DFT results

Formula  Case  Method  Remark  Nuclear quadrupole interaction constant C_Q(¹¹⁵In) [MHz]
amorphous InGaZnO4 of low density (4.75 g/cm³)  In atom (bonded to 5 O at 2.04 to 2.36 Å), defect-free, quenched sample 1  HSE06 on r2SCAN geometries  such values missed their lab check, which had only other elements; a learned potential made the glass  271